Calculated properties

formula & symmetry & system & method & result \\
\hline
VTa$_{2}$N$_{3}$ & R32 & - & MS-PBEl & average volume per atom 10.1 Å3/atom \\
Ga2Al4P3Sb3 & P3m1 & - & PET-MAD-S 1.6 (machine-learned potential) & elastic constant C$_{44}$ 29.48 GPa; ν$_{H}$ 0.266; empirical Vickers hardness estimate 5.157 GPa; aggregate compressional wave velocity V$_{P}$ 5.212 km/s; shear sound speed (polycrystalline) 2.943 km/s; θ$_{D}$ from elastic constants 334.4 K \\
ZrTiAg & I4mm & ε_[100] = +2%, uniaxial & EAM (force field) & lowest q = 0 optical phonon frequency ν$_{opt}$ (minus sign if imaginary) 116.2 cm-1 \\
Ta$_{2}$NbRu & P4/mmm & - & optPBE-vdW & average volume per atom 17.0 Å3/atom \\